r2SCAN+rVV10 predicts that the reaction Si-O + H2O → Si-OH + H-O of one molecule with one Si-O bond in SiO2 glass of ordinary density modelled by the bond-switching method (at the bond with the lowest transition state found) (remark: barely checked against measurements; the glass is a bond-switching model; probably about 0.2 eV too low, to judge by coupled cluster on molecules; the attacked bond doesn't fully break) has an activation barrier (from the molecule's lowest state beside the bond) of 0.89 eV.

HSE06-D3(BJ)//r2SCAN+rVV10 predicts that the reaction Si-H* + AlCl3 → Si-AlCl2* + HCl (ligand exchange on a hydrogen-ended surface) on Si(100)-(2×1), with one H on each dimer atom (1.18 nm² cell) (remark: not checked against measurements) has an activation barrier (from the adsorbed state) of 1.43 eV, a transition-state energy (relative to the separated reactants) of 0.54 eV, a reverse barrier (from the adsorbed products) of 0.41 eV and an overall barrier (largest rise from any state to a later one, desorption included) of 1.61 eV.

rev-vdW-DF2//r2SCAN+rVV10 predicts that the reaction H* + H* → H2(g) (recombinative desorption) at the two atoms of one dimer (Si-H and Si-H) on H-covered Si0.5Ge0.5(001)-2×1, strained to the lattice of Si (−2.0%) (2.36 nm² cell) (remark: r2SCAN+rVV10 missed its lab check on barriers; one random arrangement of the alloy) has an activation barrier of 2.48 eV and a reverse barrier (from the adsorbed products) of 0.68 eV.

rev-vdW-DF2//r2SCAN+rVV10 gives the reaction O-H* + HfCpCl3 → O-Hf(C5H5)Cl2* + HCl (HfCpCl3 = trichloro(cyclopentadienyl)hafnium) on β-Si3N4(0001) with 6.0 OH and 6.0 NH per nm² (1.50 nm² cell) (remark: r2SCAN+rVV10 missed its lab check on barriers; includes a surface proton's move; the slab has a lower form) an activation barrier (from the adsorbed state) of 1.04 eV.

HSE06-D3(BJ)//r2SCAN+rVV10 gives the reaction O-MoF5* + H2O → O-MoF4(OH)* + HF (co-reactant's ligand exchange; following O-H* + MoF6 → O-MoF5* + HF; the grafted Mo is bonded to one O of the surface) on α-Al2O3(0001), hydroxylated, 15.3 bridging OH groups/nm² (1.37 nm² cell) (remark: r2SCAN+rVV10 missed its lab check on barriers; the saddle may be that of another motion) an activation barrier (from the adsorbed state) of 0.84 eV, a transition-state energy (relative to the separated reactants) of 0.16 eV and a reverse barrier (from the adsorbed products) of 0.76 eV.